{"formula": "LaRu2Sb2", "sg": "P4/nmm", "xc": "optB88-vdW", "DOS within ~0.4 eV of EF [states/eV per atom]": 0.664}
{"formula": "Ca5Ag2Cd", "sg": "Fmmm", "case": "Mg substituting for Ag, 1 in 8", "xc": "DFT-HSE06", "DOS within ~0.4 eV of EF [states/eV per atom]": 0.596}
{"formula": "Th3Pt4", "sg": "R-3", "xc": "DFT-r2SCAN", "DOS within ~0.4 eV of EF [states/eV per atom]": 0.613}
{"formula": "Mn4BeSn7", "sg": "Imm2", "case": "two solute atoms far from each other", "xc": "DFT-HSE06", "DOS within ~0.4 eV of EF [states/eV per atom]": 0.404, "spin polarization near EF [%]": -24.08, "max. atomic spin moment ms [Bohr magnetons]": 3.719}
{"formula": "LaOsGe3", "sg": "I4mm", "xc": "DFT-PBEsol", "DOS within ~0.4 eV of EF [states/eV per atom]": 0.370}
{"formula": "TiW2NbO8", "sg": "Cmm2", "xc": "DFT (LDA)", "DOS within ~0.4 eV of EF [states/eV per atom]": 0.353}
{"formula": "BaPdNiZn", "sg": "R3m", "case": "Ca-for-Ba substitution, 1 in every 8 substituted", "xc": "N12", "DOS within ~0.4 eV of EF [states/eV per atom]": 0.503}
{"formula": "ZrFe10Si2", "sg": "C2/m", "case": "neutral vacant Si site, 26-atom host supercell", "xc": "DFT-PBEsol", "remark": "doubtful: it relaxed to a cell whose proportions differ from the given one's by over 8%", "DOS within ~0.4 eV of EF [states/eV per atom]": 0.972, "spin polarization near EF [%]": -7.95, "total spin moment per cell [Bohr magnetons]": 36.74, "max. atomic spin moment ms [Bohr magnetons]": 2.201}
{"formula": "SrCu", "sg": "P63/mmc", "xc": "DFT-PBEsol", "remark": "doubtful", "DOS within ~0.4 eV of EF [states/eV per atom]": 0.575}
{"formula": "D022 VAl3", "xc": "WC", "DOS within ~0.4 eV of EF [states/eV per atom]": 0.294}
{"formula": "Mn3Al2Si3", "sg": "P-1", "case": "Sb-for-Si substitution (next to 1 Al and 6 Mn), 1 in every 12 substituted", "xc": "r2SCAN+rVV10", "remark": "doubtful: the cells may be in different spin or electronic states, so their differences needn't come from the stated change", "DOS within ~0.4 eV of EF [states/eV per atom]": 0.371, "spin polarization near EF [%]": -60.60, "max. atomic spin moment ms [Bohr magnetons]": 2.191}
{"formula": "Sn2S3Te", "sg": "Pm", "case": "Ge substituting for Sn (site 2 of 4), 1 in 8", "xc": "rev-vdW-DF2", "DOS within ~0.4 eV of EF [states/eV per atom]": 0.208}
{"formula": "AuCu3", "sg": "I4/mmm", "xc": "DFT-r2SCAN", "DOS within ~0.4 eV of EF [states/eV per atom]": 0.285}
{"formula": "tetragonal YSi2", "case": "Ag-for-Y substitution, with 10% silver", "xc": "optB88-vdW", "DOS within ~0.4 eV of EF [states/eV per atom]": 0.440}
{"formula": "Ta4CoIr3Ge4", "sg": "R3m", "xc": "optPBE-vdW", "remark": "doubtful: the average over energy may be far from the value at the Fermi level itself, and can even change the other way", "DOS within ~0.4 eV of EF [states/eV per atom]": 0.479}
{"formula": "MnFePt2Ni4", "sg": "Pmm2", "case": "neutral vacant Ni site (site 4 of 4), 32-atom host supercell", "xc": "r2SCAN+rVV10", "DOS within ~0.4 eV of EF [states/eV per atom]": 0.553, "spin polarization near EF [%]": -37.26, "total spin moment per cell [Bohr magnetons]": 41.94, "max. atomic spin moment ms [Bohr magnetons]": 3.909}
{"formula": "1T-PtSe2", "sg": "P-3m1", "case": "Bi substituting for Pt, 1 in 9", "xc": "GFN1-xTB (tight binding)", "remark": "doubtful: it relaxed to a cell whose proportions differ from the given one's by over 8%", "DOS within ~0.4 eV of EF [states/eV per atom]": 0.347}
{"formula": "CoSn2", "sg": "I4/mcm", "case": "Sb-for-Sn substitution, with 25% antimony", "xc": "r2SCAN+rVV10", "DOS within ~0.4 eV of EF [states/eV per atom]": 0.498}
{"formula": "RuI3", "sg": "P63/mcm", "case": "neutral I-on-Ru antisite defect, 24-atom host supercell", "xc": "r2SCAN+rVV10", "DOS within ~0.4 eV of EF [states/eV per atom]": 0.674}
{"formula": "Ta6CoC3S6", "sg": "C2/m", "case": "neutral vacant Ta site (6-fold site), 32-atom host supercell", "xc": "DFT-r2SCAN", "DOS within ~0.4 eV of EF [states/eV per atom]": 0.347, "spin polarization near EF [%]": -5.92, "total spin moment per cell [Bohr magnetons]": 4.089, "max. atomic spin moment ms [Bohr magnetons]": 1.960}
{"formula": "Y4GeBiSe2", "sg": "P2/m", "case": "P-for-Bi substitution, 1 in every 4 substituted", "xc": "DFT-PBEsol", "DOS within ~0.4 eV of EF [states/eV per atom]": 0.271}
{"formula": "MgLa2Al7", "sg": "P-4m2", "xc": "SOGGA", "DOS within ~0.4 eV of EF [states/eV per atom]": 0.453}
{"formula": "TaW3S5Se3", "sg": "P3m1", "case": "neutral interstitial Cu atom, 36-atom host supercell", "xc": "r2SCAN+D3(BJ)", "DOS within ~0.4 eV of EF [states/eV per atom]": 0.193}
{"formula": "Fe3ZnC", "sg": "Pm-3m", "xc": "DFT-r2SCAN", "DOS within ~0.4 eV of EF [states/eV per atom]": 0.788, "spin polarization near EF [%]": -58.52, "max. atomic spin moment ms [Bohr magnetons]": 2.387}